LDA on r²SCAN+rVV10 geometries gives a vacuum-separated HfO<sub>2</sub> (101) slab containing 6 cation planes and constructed from the tetragonal structure (space group P42/nmc) (indexed on a 3.6 × 3.6 × 5.2 Å cell, bare, doped with 1 Zr for Hf per 45 Å² cell, dopants in the second cation layer) (remark: the same calculation in r2SCAN+rVV10 missed its lab check; the doped film is only metastable; the doped film is only metastable with the dopants in the middle) a segregation energy from the film's middle (negative if favorable) of 0.008 eV per Zr.